Simulation summary

1. Ta-V-Rh compound Ta₂VRh [P4/mmm]: GGA-PBEsol lowest optical phonon at the zone centre (negative if imaginary) 104.0 cm⁻¹
2. Ra₃SrS₄ (radium strontium sulfide) [Cmmm]: DD-RSH-CAM computed band gap 4.0 eV
3. Y₂CS [P6₃/mmc]: PET-MAD-S 1.6 (machine-learned potential) (remark: without LO-TO splitting) top optical phonon 544 cm-1
4. SrAlGaS₂Se₂ [Ama2]: r²SCAN+D4 mean electron mass 0.53 m_e
5. TaW₂CN₂ [Cm]: BEEF-vdW volume 11 Å³/atom
6. Li-Ta-Ir-Al compound LiTaIrAl [F-43m]: GGA-PBEsol (remark: without LO-TO splitting) top optical phonon 458 cm-1
7. Zn₂GeSeS₃ [Cm]: r2SCAN meta-GGA energy of formation -0.7 eV/atom
8. InAl3P2Sb2 [Cm]: rVV10 computed band gap 0.6 eV
9. ZrNbSe4 [P2/m]: r²SCAN+D3(BJ) lattice constant a 6.186 Å, lattice constant b 3.617 Å, lattice constant c 6.298 Å, density 5.892 g/cm³, mean distance to the nearest neighbour 2.623 Å, β of the conventional cell 90.14 °
10. ordered InP₀.₂As₀.₈ [I-4]: HSE06 hybrid DFT computed band gap 0.6 eV
11. Zr-Rh-Pt compound ZrRhPt [P6₃/mmc]: HSE06 hybrid DFT density of states within about 0.2 eV of the Fermi level 0.479 states/eV per atom
12. ordered Mg₀.₇₅Zn₀.₂₅O [Pm-3m], at 10 gigapascals: HSE06+BSE refractive index at 589 nm with excitons 1.841